Calculated properties

At the DFT (r2SCAN) level, F trapped at a vacancy of N in NTa (space group P-62m, No. 189) (remark: not checked against measurements) shows a log₁₀ c_v for 50% F trapping at 100 °C (c_v in vacancies per host atom) of -3.8, a log₁₀ c_v for 50% F trapping at 400 °C (c_v in vacancies per host atom) of -2.6 and a log₁₀ c_v for 50% F trapping at 800 °C (c_v in vacancies per host atom) of -2.0.

According to r2SCAN+rVV10 on rescaled r2SCAN geometries, F trapped at a vacancy of Ti in NTi2 (space group P42/mnm, No. 136) (remark: not checked against measurements) has a log₁₀ c_v for 50% F trapping at 100 °C (c_v in vacancies per host atom) of -18.2, a log₁₀ c_v for 50% F trapping at 400 °C (c_v in vacancies per host atom) of -10.3 and a log₁₀ c_v for 50% F trapping at 800 °C (c_v in vacancies per host atom) of -6.6.

At the DFT (r2SCAN) level, F trapped at a vacancy of Ni in AlNi3 (space group Pm-3m, No. 221) (remark: not checked against measurements; run without spin, though r2SCAN would give the crystal moments) shows a log₁₀ c_v for 50% F trapping at 100 °C (c_v in vacancies per host atom) of -34.4, a log₁₀ c_v for 50% F trapping at 400 °C (c_v in vacancies per host atom) of -19.7 and a log₁₀ c_v for 50% F trapping at 800 °C (c_v in vacancies per host atom) of -12.9.

At the DFT (r2SCAN) level, F trapped at a vacancy of Ir in AlIr (space group Pm-3m, No. 221) (remark: not checked against measurements; the real crystal is probably full of vacancies, unlike this ideal one) shows a log₁₀ c_v for 50% F trapping at 100 °C (c_v in vacancies per host atom) of -48.1, a log₁₀ c_v for 50% F trapping at 400 °C (c_v in vacancies per host atom) of -27.2 and a log₁₀ c_v for 50% F trapping at 800 °C (c_v in vacancies per host atom) of -17.4.

According to RPBE on rescaled r2SCAN geometries, F trapped at a vacancy of Ti in TiSi (space group Pnma) (remark: not checked against measurements) has a log₁₀ c_v for 50% F trapping at 100 °C (c_v in vacancies per host atom) of -20.0, a log₁₀ c_v for 50% F trapping at 400 °C (c_v in vacancies per host atom) of -11.4 and a log₁₀ c_v for 50% F trapping at 800 °C (c_v in vacancies per host atom) of -7.4.

According to PBEsol on rescaled r2SCAN geometries, F trapped at a vacancy of Ru in AlRu (space group Pm-3m, No. 221) (remark: not checked against measurements) has a log₁₀ c_v for 50% F trapping at 100 °C (c_v in vacancies per host atom) of -43.2, a log₁₀ c_v for 50% F trapping at 400 °C (c_v in vacancies per host atom) of -24.3 and a log₁₀ c_v for 50% F trapping at 800 °C (c_v in vacancies per host atom) of -15.6.

At the DFT (r2SCAN) level, F trapped at a vacancy in W (space group Pm-3n) (the lowest of the inequivalent W sites) (remark: not checked against measurements) shows a log₁₀ c_v for 50% F trapping at 100 °C (c_v in vacancies per host atom) of -46.0, a log₁₀ c_v for 50% F trapping at 400 °C (c_v in vacancies per host atom) of -25.7 and a log₁₀ c_v for 50% F trapping at 800 °C (c_v in vacancies per host atom) of -16.3.

At the PBEsol on rescaled r2SCAN geometries level, F trapped at a vacancy of Co in CoSi (space group P213, No. 198) (remark: not checked against measurements) shows a log₁₀ c_v for 50% F trapping at 100 °C (c_v in vacancies per host atom) of -41.1, a log₁₀ c_v for 50% F trapping at 400 °C (c_v in vacancies per host atom) of -23.1 and a log₁₀ c_v for 50% F trapping at 800 °C (c_v in vacancies per host atom) of -14.8.

At the RPBE on rescaled r2SCAN geometries level, F trapped at a vacancy of N in NTa2 (space group P-31m, No. 162) (lowest-energy N site) (remark: not checked against measurements; includes the vacancy's move to another kind of site) shows a log₁₀ c_v for 50% F trapping at 100 °C (c_v in vacancies per host atom) of -11.8, a log₁₀ c_v for 50% F trapping at 400 °C (c_v in vacancies per host atom) of -6.8 and a log₁₀ c_v for 50% F trapping at 800 °C (c_v in vacancies per host atom) of -4.5.

At the DFT (r2SCAN) level, F trapped at a vacancy of Zr in NZr (space group Fm-3m, No. 225) (remark: not checked against measurements) shows a log₁₀ c_v for 50% F trapping at 100 °C (c_v in vacancies per host atom) of -20.2, a log₁₀ c_v for 50% F trapping at 400 °C (c_v in vacancies per host atom) of -11.7 and a log₁₀ c_v for 50% F trapping at 800 °C (c_v in vacancies per host atom) of -7.8.

At the r2SCAN+rVV10 on rescaled r2SCAN geometries level, F trapped at a vacancy of Rh in AlRh (space group Pm-3m, No. 221) (remark: not checked against measurements) shows a log₁₀ c_v for 50% F trapping at 100 °C (c_v in vacancies per host atom) of -39.8, a log₁₀ c_v for 50% F trapping at 400 °C (c_v in vacancies per host atom) of -22.7 and a log₁₀ c_v for 50% F trapping at 800 °C (c_v in vacancies per host atom) of -14.8.

According to PBEsol on rescaled r2SCAN geometries, F trapped at a vacancy in Ru (space group P63/mmc, No. 194) (remark: not checked against measurements) has a log₁₀ c_v for 50% F trapping at 100 °C (c_v in vacancies per host atom) of -62.3, a log₁₀ c_v for 50% F trapping at 400 °C (c_v in vacancies per host atom) of -34.9 and a log₁₀ c_v for 50% F trapping at 800 °C (c_v in vacancies per host atom) of -22.2.